Relaxed structures from a DFT study of Ru substituting for Ni at the Σ5 (210)[001] symmetric tilt grain boundary in fluorite NiSi2

They can include metastable forms and reference structures, such as a clean host or a free molecule. Learned potentials proposed many of the starting structures, and made any amorphous part.

A periodic cell (Ni83RuSi168), relaxed in r2SCAN with the first 42 atoms held:
252
Lattice="10.7722 0 0 5.3861 12.0437 0 0 0 25.7388" pbc="T T T"
Si 12.147 4.046 0.102
Si 4.014 4.057 0.12
Ni 2.696 5.966 0.09
Si 9.455 10.068 0.102
Si 12.093 10.079 0.12
Ni 10.775 11.988 0.09
Si 9.263 4.115 0.163
Si 6.57 10.136 0.163
Si 6.797 3.93 0.279
Si 14.876 9.952 0.279
Ni 10.621 0.058 0.409
Ni 7.928 6.08 0.409
Si 1.195 1.73 1.262
Si 4.316 1.717 1.298
Si 9.155 1.817 1.287
Si 12.395 7.739 1.298
Si 6.462 7.84 1.287
Si 9.274 7.751 1.262
Ni 6.696 1.787 1.36
Ni 4.003 7.809 1.36
Ni 10.716 3.628 1.915
Ni 8.023 9.65 1.915
Ni 5.268 3.761 1.99
Ni 13.347 9.783 1.99
Si 3.988 5.501 23.761
Si 6.817 5.533 23.784
Si 9.336 5.643 23.813
Si 12.13 5.596 23.805
Si 12.068 11.523 23.761
Si 9.437 11.618 23.805
Si 14.896 11.555 23.784
Si 6.643 11.665 23.813
Ni 5.478 3.757 24.126
Ni 10.667 3.772 24.136
Ni 7.974 9.794 24.136
Ni 13.557 9.779 24.126
Si 9.615 1.795 24.716
Si 6.922 7.817 24.716
Si 6.573 1.77 24.83
Si 3.88 7.792 24.83
Si 2.765 2.062 25.245
Si 10.844 8.084 25.245
Si 12.138 5.444 2.303
Si 3.984 5.641 2.287
Si 9.446 11.466 2.304
Si 12.062 11.662 2.288
Si 6.72 5.473 2.421
Si 9.372 5.472 2.356
Si 6.679 11.495 2.355
Si 14.799 11.495 2.421
Ni 2.701 1.209 3.01
Ni 10.779 7.23 3.011
Ni 8.151 1.217 3.219
Ni 5.458 7.239 3.219
Si 6.715 2.993 3.593
Si 12.113 3.007 3.643
Si 9.42 9.03 3.643
Si 14.795 9.016 3.593
Si 4.008 3.028 3.688
Si 9.451 3.015 3.733
Si 6.758 9.038 3.732
Si 12.086 9.05 3.687
Ni 2.655 4.866 4.14
Ni 10.735 10.888 4.141
Ni 8.102 4.839 4.194
Ni 5.41 10.862 4.191
Si 1.385 0.585 4.829
Si 4.025 0.607 4.826
Si 9.462 6.608 4.83
Si 12.103 6.63 4.825
Si 6.727 0.579 4.871
Si 9.464 0.575 4.896
Si 4.033 6.601 4.87
Si 6.771 6.598 4.897
Ni 5.378 2.383 5.477
Ni 10.836 2.377 5.495
Ni 8.142 8.401 5.497
Ni 13.455 8.405 5.476
Si 4.027 4.216 5.979
Si 6.742 4.184 5.989
Si 9.455 4.199 6
Si 12.147 4.221 5.994
Si 6.761 10.223 5.999
Si 9.455 10.242 5.996
Si 12.105 10.236 5.983
Si 14.822 10.205 5.985
Ni 10.793 5.991 6.63
Ni 8.103 12.013 6.633
Ni 5.387 5.962 6.663
Ni 13.469 11.982 6.663
Si 9.446 1.729 7.242
Si 6.75 7.752 7.242
Si 1.38 1.753 7.262
Si 4.063 1.767 7.279
Si 6.741 1.75 7.263
Si 4.045 7.774 7.262
Si 9.457 7.774 7.263
Si 12.139 7.789 7.278
Ni 8.11 3.566 7.745
Ni 5.414 9.59 7.741
Ni 2.71 3.599 7.763
Ni 10.788 9.618 7.77
Si 9.451 5.357 8.417
Si 12.133 5.38 8.423
Si 6.758 11.378 8.417
Si 9.436 11.398 8.431
Si 4.076 5.344 8.487
Si 6.738 5.317 8.455
Si 14.817 11.342 8.458
Si 12.159 11.363 8.488
Ni 10.787 1.095 9.029
Ni 8.088 7.112 9.026
Ni 5.414 1.114 9.061
Ni 13.487 7.142 9.059
Si 9.464 2.923 9.526
Si 1.349 2.962 9.548
Si 6.766 8.944 9.525
Si 6.785 2.929 9.629
Si 4.052 2.963 9.62
Si 4.082 8.957 9.621
Si 9.416 8.979 9.553
Si 12.123 8.987 9.635
Ni 5.431 4.704 10.243
Ni 10.79 4.753 10.215
Ni 8.085 10.771 10.226
Ni 13.509 10.73 10.253
Si 6.736 0.427 10.91
Si 9.525 0.369 10.945
Si 1.272 0.49 10.909
Si 4.101 0.506 10.867
Si 6.817 6.397 10.946
Si 4.045 6.452 10.91
Si 9.346 6.508 10.898
Si 12.178 6.543 10.871
Ni 2.628 2.249 11.235
Ni 5.493 8.28 11.245
Ni 8.207 2.242 11.253
Ni 10.685 8.277 11.251
Si 9.275 4.215 11.833
Si 6.541 10.247 11.833
Si 12.308 4.239 11.911
Si 9.578 10.257 11.94
Si 5.327 3.939 12.344
Si 13.392 9.986 12.365
Ni 5.381 0.033 12.909
Si 6.693 1.956 12.939
Ni 13.489 6.1 12.897
Si 4.081 1.943 12.976
Si 9.585 1.914 13.039
Si 4.029 8.012 12.952
Si 6.865 7.954 13.023
Si 12.148 7.984 12.982
Si 1.306 2.09 13.131
Ni 8.157 5.992 13.126
Si 9.359 8.098 13.142
Ni 5.533 11.994 13.242
Si 9.52 4.202 14.145
Ni 12.266 4.236 14.143
Si 3.791 4.301 14.14
Si 6.874 4.3 14.115
Si 6.997 10.235 14.146
Si 11.836 10.339 14.147
Si 14.956 10.329 14.123
Ni 9.443 10.259 14.201
Ni 2.837 2.237 14.848
Ni 8.073 2.356 14.763
Ni 10.892 8.317 14.841
Ni 5.429 8.43 14.783
Si 4.102 0.36 15.141
Si 12.228 6.446 15.102
Si 6.688 0.557 15.167
Si 9.469 0.559 15.231
Si 4.015 6.605 15.164
Si 6.789 6.589 15.214
Si 1.358 0.554 15.284
Si 9.388 6.63 15.272
Ni 5.392 4.825 15.871
Ni 13.453 10.832 15.877
Ru 10.692 4.812 16.065
Ni 8.007 10.822 16.079
Si 1.409 2.977 16.484
Si 6.729 3.008 16.521
Si 9.448 9.048 16.462
Si 4.054 9.053 16.527
Si 4.07 3.003 16.557
Si 9.352 2.962 16.614
Si 6.68 9.05 16.613
Si 12.147 9.004 16.558
Ni 5.409 1.15 17.007
Ni 13.536 7.2 17.025
Ni 10.746 1.142 17.067
Ni 8.016 7.243 17.078
Si 4.059 5.417 17.696
Si 6.702 5.439 17.708
Si 12.131 11.435 17.697
Si 14.764 11.445 17.71
Si 9.426 11.458 17.74
Si 9.347 5.465 17.824
Si 12.153 5.455 17.8
Si 6.7 11.451 17.773
Ni 2.751 3.624 18.379
Ni 7.973 3.62 18.395
Ni 5.318 9.673 18.393
Ni 10.782 9.658 18.355
Si 1.342 1.836 18.85
Si 4.067 1.79 18.867
Si 6.68 1.785 18.88
Si 9.396 1.819 18.869
Si 4.021 7.826 18.881
Si 12.133 7.819 18.853
Si 6.689 7.853 18.889
Si 9.415 7.85 18.865
Ni 8.048 0.03 19.51
Ni 2.695 0.053 19.539
Ni 5.366 6.046 19.513
Ni 10.772 6.094 19.592
Si 9.403 4.288 20.109
Si 12.124 4.272 20.137
Si 6.719 10.31 20.122
Si 9.425 10.286 20.145
Si 14.771 10.291 20.146
Si 4.033 4.243 20.181
Si 6.684 4.253 20.158
Si 12.095 10.27 20.16
Ni 10.749 2.453 20.615
Ni 13.448 8.439 20.644
Ni 8.053 8.473 20.628
Ni 5.367 2.4 20.67
Si 6.726 0.634 21.316
Si 1.346 0.7 21.329
Si 9.4 0.664 21.291
Si 4.029 6.663 21.308
Si 6.71 6.681 21.298
Si 3.999 0.665 21.373
Si 9.424 6.728 21.358
Si 12.083 6.702 21.392
Ni 8.071 4.923 21.902
Ni 5.377 10.949 21.901
Ni 2.676 4.902 21.951
Ni 10.754 10.916 21.952
Si 6.746 3.052 22.433
Si 9.4 3.097 22.404
Si 6.701 9.121 22.411
Si 14.821 9.079 22.426
Si 4.035 3.047 22.519
Si 12.074 3.086 22.501
Si 9.384 9.103 22.512
Si 12.118 9.068 22.515
Ni 2.647 1.308 23.137
Ni 8.075 1.266 23.111
Ni 5.377 7.29 23.108
Ni 10.731 7.334 23.153

A slab (Ni83RuSi168), relaxed in r2SCAN with the first 42 atoms held:
252
Lattice="10.7722 0 0 5.3861 12.0437 0 0 0 38.74" pbc="T T F"
Si 4.012 5.509 17.195
Si 6.872 5.541 17.186
Si 9.374 5.605 17.165
Si 12.158 5.59 17.237
Si 12.091 11.531 17.195
Si 6.681 11.626 17.165
Si 9.465 11.612 17.237
Si 14.951 11.562 17.186
Ni 5.518 3.776 17.561
Ni 10.69 3.77 17.592
Ni 7.997 9.792 17.592
Ni 13.597 9.798 17.561
Si 9.658 1.778 18.172
Si 6.965 7.8 18.172
Si 6.601 1.78 18.279
Si 3.908 7.803 18.279
Si 2.777 2.06 18.673
Si 10.856 8.082 18.673
Si 12.164 4.05 19.293
Si 4.039 4.059 19.288
Ni 2.717 5.968 19.281
Si 9.471 10.072 19.293
Si 12.118 10.081 19.288
Ni 10.796 11.989 19.281
Si 9.286 4.133 19.361
Si 6.593 10.155 19.361
Si 6.804 3.947 19.474
Si 14.883 9.969 19.474
Ni 10.624 0.05 19.753
Ni 7.931 6.073 19.753
Si 1.223 1.742 20.458
Si 4.324 1.721 20.476
Ni 6.716 1.801 20.549
Si 9.167 1.834 20.487
Si 12.403 7.743 20.476
Ni 4.023 7.823 20.549
Si 9.302 7.764 20.458
Si 6.474 7.856 20.487
Ni 10.736 3.636 21.116
Ni 8.043 9.658 21.116
Ni 5.267 3.76 21.173
Ni 13.346 9.782 21.173
Si 6.884 7.609 6.42
Si 9.504 1.544 6.493
Si 9.221 8.066 6.733
Si 1.067 1.959 6.787
Ni 8.155 5.873 7.114
Ni 5.41 11.728 7.211
Si 9.743 4.082 7.496
Si 6.595 4.184 7.515
Si 7.248 10.152 7.475
Si 14.406 10.232 7.496
Si 4.042 4.186 7.624
Ni 12.187 4.092 7.705
Ni 9.562 10.15 7.695
Si 12.009 10.273 7.678
Ru 5.367 8.603 7.955
Ni 8.064 2.37 8.114
Ni 2.858 2.221 8.201
Ni 10.95 8.23 8.222
Si 4.165 0.389 8.556
Si 6.687 0.577 8.629
Si 12.239 6.375 8.563
Si 4.012 6.601 8.565
Si 6.723 6.604 8.737
Si 1.445 0.484 8.796
Si 9.39 0.531 8.792
Si 9.499 6.537 8.779
Ni 10.769 4.768 9.52
Ni 5.383 4.862 9.465
Ni 8.144 10.809 9.545
Ni 13.392 10.879 9.528
Si 1.407 2.986 9.853
Si 4.081 3.006 9.935
Si 6.746 3.028 9.878
Si 9.415 2.973 9.89
Si 6.73 9.033 9.876
Si 9.491 8.998 9.864
Si 14.79 9.052 9.893
Si 12.163 8.992 9.963
Ni 5.426 1.211 10.527
Ni 13.505 7.188 10.52
Ni 10.79 1.189 10.556
Ni 8.089 7.218 10.552
Si 4.048 5.432 11.169
Si 6.748 5.438 11.162
Si 9.431 5.428 11.175
Si 12.159 5.436 11.157
Si 6.75 11.437 11.171
Si 14.821 11.447 11.177
Si 9.495 11.475 11.187
Si 12.094 11.473 11.22
Ni 8.088 3.615 11.736
Ni 5.392 9.64 11.743
Ni 2.717 3.625 11.781
Ni 10.8 9.634 11.799
Si 1.359 1.836 12.319
Si 4.066 1.815 12.299
Si 6.755 1.814 12.308
Si 9.442 1.823 12.32
Si 4.063 7.827 12.287
Si 6.741 7.848 12.308
Si 12.153 7.822 12.302
Si 9.433 7.854 12.321
Ni 2.72 0.046 12.966
Ni 8.092 0.035 12.983
Ni 5.399 6.053 12.966
Ni 10.796 6.067 12.962
Si 6.74 4.25 13.517
Si 9.452 4.264 13.513
Si 6.757 10.286 13.516
Si 14.819 10.271 13.526
Si 4.053 4.25 13.576
Si 12.136 4.26 13.565
Si 9.436 10.274 13.572
Si 12.141 10.263 13.587
Ni 5.409 2.424 14.08
Ni 10.775 2.455 14.098
Ni 13.499 8.439 14.077
Ni 8.072 8.471 14.096
Si 1.377 0.694 14.749
Si 9.43 0.667 14.746
Si 6.731 6.684 14.739
Si 9.453 6.714 14.746
Si 6.754 0.65 14.759
Si 4.042 0.676 14.783
Si 4.068 6.666 14.752
Si 12.121 6.694 14.777
Ni 8.095 4.903 15.27
Ni 5.405 10.929 15.274
Ni 2.703 4.898 15.37
Ni 10.782 10.918 15.368
Si 4.079 3.056 15.942
Si 6.773 3.057 15.858
Si 9.421 3.1 15.858
Si 4.083 9.078 15.858
Si 6.726 9.12 15.858
Si 12.16 9.075 15.942
Si 12.104 3.088 15.954
Si 9.409 9.108 15.953
Ni 2.687 1.306 16.556
Ni 8.096 1.274 16.566
Ni 5.403 7.293 16.566
Ni 10.766 7.328 16.553
Si 12.157 5.449 21.507
Si 4.002 5.647 21.487
Si 9.464 11.47 21.507
Si 12.081 11.669 21.487
Si 9.384 5.472 21.585
Si 6.691 11.493 21.585
Si 6.712 5.463 21.666
Si 14.791 11.485 21.666
Ni 2.716 1.215 22.196
Ni 10.795 7.237 22.196
Ni 8.158 1.229 22.424
Ni 5.465 7.25 22.425
Si 1.356 3.011 22.842
Si 6.722 3.005 22.782
Si 9.435 9.033 22.842
Si 14.801 9.027 22.782
Si 4.016 3.032 22.876
Si 9.464 3.026 22.934
Si 6.771 9.048 22.934
Si 12.096 9.054 22.877
Ni 8.105 4.831 23.442
Ni 2.673 4.867 23.363
Ni 5.412 10.853 23.442
Ni 10.752 10.888 23.364
Si 1.39 0.596 24.017
Si 4.039 0.619 24.006
Si 9.469 6.617 24.016
Si 12.118 6.641 24.006
Si 6.737 0.591 24.078
Si 9.474 0.591 24.109
Si 4.044 6.612 24.078
Si 6.781 6.613 24.109
Ni 5.388 2.394 24.643
Ni 13.467 8.416 24.643
Ni 10.851 2.388 24.69
Ni 8.158 8.41 24.69
Si 4.049 4.213 25.195
Si 6.74 4.18 25.232
Si 9.461 4.191 25.241
Si 12.161 4.219 25.221
Si 6.768 10.213 25.241
Si 9.469 10.24 25.22
Si 12.129 10.234 25.194
Si 14.819 10.202 25.232
Ni 10.804 6.004 25.79
Ni 8.111 12.026 25.79
Ni 5.394 5.978 25.869
Ni 13.473 12 25.869
Si 4.074 1.769 26.445
Si 12.153 7.79 26.445
Si 1.396 1.757 26.468
Si 6.738 1.776 26.457
Si 9.445 1.755 26.452
Si 4.045 7.798 26.458
Si 6.752 7.777 26.452
Si 9.475 7.779 26.467
Ni 8.097 3.55 27.009
Ni 2.748 3.576 27.003
Ni 5.404 9.572 27.009
Ni 10.827 9.598 27.003
Si 9.425 5.38 27.587
Si 12.164 5.386 27.581
Si 6.732 11.402 27.587
Si 9.471 11.407 27.581
Si 6.75 5.339 27.677
Si 4.07 5.362 27.678
Si 12.149 11.384 27.678
Si 14.829 11.361 27.677
Ni 10.786 1.119 28.191
Ni 5.41 1.158 28.22
Ni 8.093 7.141 28.191
Ni 13.489 7.18 28.22
Si 1.339 2.935 28.802
Si 9.418 8.957 28.802
Si 4.053 2.943 28.889
Si 9.453 2.912 28.852
Si 6.76 8.934 28.852
Si 12.132 8.965 28.889
Si 6.772 2.966 28.96
Si 4.079 8.988 28.96
Ni 10.789 4.75 29.221
Ni 8.096 10.772 29.221
Ni 5.404 4.742 29.411
Ni 13.483 10.763 29.411
Si 3.987 0.489 29.995
Si 6.827 0.529 30.021
Si 12.065 6.511 29.995
Si 4.134 6.551 30.021
Si 9.5 0.49 30.104
Si 6.807 6.512 30.105
Si 1.24 0.381 30.211
Si 9.319 6.403 30.211
Ni 2.583 2.252 30.549
Ni 10.662 8.274 30.549
Ni 8.195 2.322 30.626
Ni 5.502 8.344 30.626
Si 9.598 4.099 31.179
Si 12.045 4.113 31.16
Si 6.905 10.121 31.179
Si 9.351 10.135 31.16
Si 4.049 4.038 31.254
Si 12.129 10.06 31.253
Ni 2.702 5.902 31.625
Ni 10.781 11.924 31.626
Si 6.53 1.87 32.075
Si 3.837 7.893 32.074
Si 4.158 1.773 32.236
Si 12.236 7.795 32.236

A slab (Ni83RuSi168), relaxed in r2SCAN with the first 42 atoms held:
252
Lattice="10.7722 0 0 5.3861 12.0437 0 0 0 38.74" pbc="T T F"
Si 4.012 5.509 17.195
Si 6.872 5.541 17.186
Si 9.374 5.605 17.165
Si 12.158 5.59 17.237
Si 12.091 11.531 17.195
Si 6.681 11.626 17.165
Si 9.465 11.612 17.237
Si 14.951 11.562 17.186
Ni 5.518 3.776 17.561
Ni 10.69 3.77 17.592
Ni 7.997 9.792 17.592
Ni 13.597 9.798 17.561
Si 9.658 1.778 18.172
Si 6.965 7.8 18.172
Si 6.601 1.78 18.279
Si 3.908 7.803 18.279
Si 2.777 2.06 18.673
Si 10.856 8.082 18.673
Si 12.164 4.05 19.293
Si 4.039 4.059 19.288
Ni 2.717 5.968 19.281
Si 9.471 10.072 19.293
Si 12.118 10.081 19.288
Ni 10.796 11.989 19.281
Si 9.286 4.133 19.361
Si 6.593 10.155 19.361
Si 6.804 3.947 19.474
Si 14.883 9.969 19.474
Ni 10.624 0.05 19.753
Ni 7.931 6.073 19.753
Si 1.223 1.742 20.458
Si 4.324 1.721 20.476
Ni 6.716 1.801 20.549
Si 9.167 1.834 20.487
Si 12.403 7.743 20.476
Ni 4.023 7.823 20.549
Si 9.302 7.764 20.458
Si 6.474 7.856 20.487
Ni 10.736 3.636 21.116
Ni 8.043 9.658 21.116
Ni 5.267 3.76 21.173
Ni 13.346 9.782 21.173
Si 9.468 1.658 6.481
Si 6.766 7.805 6.505
Si 9.264 8.024 6.728
Si 1.029 2.088 6.803
Ru 8.142 5.917 6.973
Ni 5.435 11.958 7.138
Si 9.818 4.064 7.431
Si 6.528 4.168 7.548
Si 7.013 10.17 7.456
Si 12.167 10.19 7.639
Si 14.694 10.215 7.561
Ni 12.285 4.148 7.722
Si 4.032 4.159 7.656
Ni 9.452 10.105 7.674
Ni 8.017 2.373 8.117
Ni 2.858 2.218 8.226
Ni 10.966 8.277 8.231
Ni 5.338 8.406 8.161
Si 4.134 0.352 8.546
Si 6.676 0.519 8.571
Si 12.219 6.402 8.552
Si 4.018 6.554 8.62
Si 6.73 6.553 8.742
Si 1.428 0.52 8.796
Si 9.403 0.564 8.767
Si 9.501 6.528 8.779
Ni 5.362 4.838 9.51
Ni 10.783 4.763 9.501
Ni 8.07 10.791 9.519
Ni 13.46 10.884 9.512
Si 9.479 9.011 9.839
Si 1.415 2.994 9.87
Si 6.728 3.008 9.888
Si 9.407 2.981 9.874
Si 6.719 9.002 9.897
Si 14.81 9.048 9.915
Si 4.079 2.977 9.962
Si 12.172 9.034 9.972
Ni 5.421 1.168 10.508
Ni 13.496 7.202 10.513
Ni 10.786 1.204 10.558
Ni 8.093 7.229 10.554
Si 9.43 5.423 11.148
Si 4.031 5.438 11.193
Si 6.757 5.44 11.163
Si 12.16 5.429 11.15
Si 6.734 11.446 11.176
Si 9.463 11.452 11.155
Si 12.113 11.456 11.193
Si 14.838 11.463 11.187
Ni 8.083 3.615 11.736
Ni 2.72 3.621 11.798
Ni 5.39 9.637 11.757
Ni 10.791 9.644 11.792
Si 1.356 1.837 12.325
Si 4.072 1.802 12.297
Si 6.748 1.802 12.294
Si 9.436 1.829 12.319
Si 4.056 7.825 12.3
Si 6.751 7.849 12.321
Si 12.142 7.827 12.296
Si 9.434 7.859 12.32
Ni 10.793 6.059 12.946
Ni 2.717 0.046 12.96
Ni 8.089 0.034 12.979
Ni 5.402 6.056 12.97
Si 6.74 4.248 13.517
Si 9.448 4.26 13.51
Si 6.761 10.284 13.519
Si 14.814 10.272 13.53
Si 4.059 4.247 13.583
Si 12.131 4.256 13.568
Si 9.438 10.279 13.57
Si 12.133 10.269 13.584
Ni 5.414 2.419 14.077
Ni 10.77 2.451 14.101
Ni 13.486 8.44 14.077
Ni 8.083 8.474 14.105
Si 1.375 0.693 14.749
Si 9.427 0.664 14.744
Si 6.735 6.687 14.74
Si 9.457 6.712 14.742
Si 6.756 0.647 14.758
Si 4.04 0.673 14.777
Si 4.064 6.667 14.753
Si 12.115 6.691 14.773
Ni 8.097 4.905 15.27
Ni 5.405 10.927 15.275
Ni 2.702 4.899 15.369
Ni 10.781 10.92 15.371
Si 4.08 3.054 15.94
Si 6.774 3.057 15.856
Si 9.419 3.1 15.858
Si 4.079 9.077 15.857
Si 6.729 9.119 15.86
Si 12.158 9.075 15.942
Si 12.103 3.087 15.953
Si 9.411 9.109 15.955
Ni 2.688 1.306 16.554
Ni 8.096 1.273 16.565
Ni 5.403 7.294 16.563
Ni 10.767 7.326 16.552
Si 12.157 5.449 21.507
Si 4.002 5.647 21.488
Si 9.464 11.471 21.507
Si 12.082 11.669 21.488
Si 9.384 5.472 21.585
Si 6.691 11.493 21.585
Si 6.712 5.464 21.666
Si 14.791 11.486 21.666
Ni 2.716 1.215 22.196
Ni 10.795 7.237 22.196
Ni 8.157 1.229 22.425
Ni 5.464 7.251 22.425
Si 1.356 3.011 22.842
Si 6.722 3.006 22.783
Si 9.435 9.033 22.843
Si 14.801 9.027 22.783
Si 4.015 3.033 22.876
Si 9.463 3.027 22.934
Si 6.77 9.049 22.934
Si 12.095 9.055 22.877
Ni 8.104 4.833 23.442
Ni 2.672 4.868 23.364
Ni 5.411 10.854 23.442
Ni 10.751 10.89 23.364
Si 1.389 0.597 24.016
Si 4.038 0.621 24.006
Si 9.468 6.619 24.016
Si 12.117 6.643 24.006
Si 6.736 0.592 24.078
Si 9.473 0.592 24.109
Si 4.043 6.614 24.079
Si 6.78 6.614 24.11
Ni 5.386 2.396 24.643
Ni 13.466 8.417 24.643
Ni 10.85 2.39 24.691
Ni 8.157 8.412 24.691
Si 4.048 4.214 25.195
Si 6.739 4.182 25.232
Si 9.46 4.192 25.241
Si 12.16 4.22 25.221
Si 6.767 10.214 25.241
Si 9.467 10.242 25.221
Si 12.127 10.236 25.195
Si 14.818 10.204 25.232
Ni 10.803 6.005 25.79
Ni 8.11 12.027 25.79
Ni 5.392 5.98 25.869
Ni 13.471 12.002 25.869
Si 4.072 1.771 26.445
Si 12.151 7.792 26.445
Si 1.394 1.759 26.468
Si 6.736 1.778 26.458
Si 9.443 1.757 26.452
Si 4.043 7.799 26.458
Si 6.75 7.779 26.452
Si 9.473 7.78 26.468
Ni 2.746 3.578 27.004
Ni 8.095 3.552 27.009
Ni 5.402 9.574 27.009
Ni 10.825 9.6 27.004
Si 9.423 5.383 27.587
Si 12.162 5.388 27.581
Si 6.73 11.404 27.587
Si 9.469 11.409 27.581
Si 6.748 5.341 27.678
Si 4.068 5.364 27.678
Si 12.147 11.386 27.678
Si 14.827 11.363 27.678
Ni 10.784 1.122 28.191
Ni 5.408 1.161 28.22
Ni 8.091 7.144 28.191
Ni 13.487 7.182 28.22
Si 1.336 2.938 28.802
Si 9.415 8.96 28.802
Si 4.051 2.945 28.889
Si 9.451 2.914 28.853
Si 6.758 8.936 28.853
Si 12.13 8.967 28.889
Si 6.77 2.969 28.96
Si 4.077 8.99 28.96
Ni 10.787 4.753 29.221
Ni 8.094 10.775 29.221
Ni 5.401 4.744 29.411
Ni 13.48 10.766 29.411
Si 3.984 0.492 29.996
Si 6.824 0.531 30.021
Si 12.063 6.514 29.995
Si 4.132 6.553 30.021
Si 9.498 0.492 30.105
Si 6.804 6.514 30.105
Si 1.238 0.384 30.211
Si 9.317 6.406 30.212
Ni 2.581 2.255 30.549
Ni 10.66 8.277 30.549
Ni 8.192 2.325 30.627
Ni 5.499 8.347 30.627
Si 9.596 4.102 31.179
Si 12.042 4.116 31.161
Si 6.902 10.124 31.179
Si 9.349 10.138 31.161
Si 4.047 4.042 31.254
Si 12.126 10.063 31.254
Ni 2.699 5.905 31.626
Ni 10.779 11.927 31.626
Si 6.528 1.872 32.075
Si 3.834 7.896 32.074
Si 4.156 1.777 32.237
Si 12.234 7.798 32.236
